Calculated properties

evGW@r2SCAN run on monoclinic VCsCl6 [C2/m] finished: theoretical band gap = 4.57 eV